Simulation summary

1. FeNi₂ in Cmcm, No. 63, (001)-oriented surface, film thickness 3.5 Å: HISS calculated band gap Eg 0.00 eV
2. BaIr2Sn2 in I4/mmm, neutral Sn vacancy, 25-atom cell: DFT-PBEsol N(E) within ~0.4 eV of EF 0.556 states/eV per atom
3. PtCu₃ in Pm-3m, No. 221, scandium-on-copper substitution, substitution level 1/24: r2SCAN+D3(BJ)+SOC N(E) within ~0.4 eV of EF 0.339 states/eV per atom
4. Al₅P₃AsSb in R3m, No. 160, germanium-on-phosphorus substitution (site 2 of 3), substitution level 1/12: DFT-r2SCAN lattice parameter a 3.988 Å, unit-cell edge length c 49.54 Å, average distance from the dopant site to its 4 nearest neighbors 2.424 Å, per-atom volume change ΔV/V0 0.492 %
5. InAlPAs in Cm, (010) surface, 4.1 Å film: sX-LDA EA 3.76 eV
6. TaV₂SnS₈ in P2/m, No. 10, gallium-on-vanadium substitution (site 2 of 2), substitution level 1/4: r2SCAN+D3(BJ) N(E) within ~0.4 eV of EF 0.303 states/eV per atom, spin polarization P close to the Fermi level 74.27 %, total spin moment per cell 3.971 Bohr magnetons, largest local spin magnetic moment μ_spin 1.600 Bohr magnetons
7. MgSc₂Ir in Fm-3m, No. 225, (110)-oriented surface, film thickness 7.0 Å: DFT-r2SCAN surface energy per unit area 1.35 J/m²
8. Fr2NaTlCl6 in Fm-3m, Br substituting for Cl, 16.7% Br: DFT-HSE06 calculated largest Eg near the Fermi energy 2.781 eV, calculated energy gap between occupied and unoccupied states 2.781 eV
9. Bi₂Sb₂S₃ in R-3m, No. 166, neutral bismuth on the antimony site, pure-element reservoirs, 28-atom supercell: PET-OMat-S+D3(BJ) (machine-learned potential) formation energy E_f 0.02 eV
10. Sc₄SnC₂Se in P-6m2, No. 187, neutral selenium on the tin site, 32-atom simulation cell: HISS N(E) within ~0.4 eV of EF 0.130 states/eV per atom
11. InRhF₆ in R-3, No. 148, cobalt-on-rhodium substitution, substitution level 1/4: mBJ calculated largest Eg near the Fermi energy 3.440 eV, calculated energy gap between occupied and unoccupied states 0.000 eV
12. Cd₅SSe₄ in I-4m2, No. 119, (100)-oriented surface, film thickness 8.5 Å: SCAN+rVV10 E_vac − E_VBM 5.99 eV
13. sodium hexafluorotitanate in P-31m, No. 162, neutral titanium on the sodium site, 27-atom simulation cell: LDA+U total spin moment per cell 3 Bohr magnetons, largest local spin magnetic moment μ_spin 0.927 Bohr magnetons
14. GeSe2 in I-42d, Mg substituting for Ge, 1 in 16: DFT-r2SCAN ΔE_sub 0.38 eV
15. kotoite-type Mn₃B₂O₆, fluorine-on-oxygen substitution (site 2 of 2), substitution level 1/24: DFT-HSE06 (remark: not the ground state) lattice parameter a 4.661 Å, b lattice parameter 5.712 Å, unit-cell edge length c 8.787 Å, mean separation between the doped site and its nearest neighbour (NN) 1.411 Å, per-atom volume change ΔV/V0 1.400 %
16. La3RhNi2Sn3, (10-10) film, about 13 Å thick (on the ordered crystal's own axes), with Y for the outermost La: optB88-vdW calculated band gap Eg 0.00 eV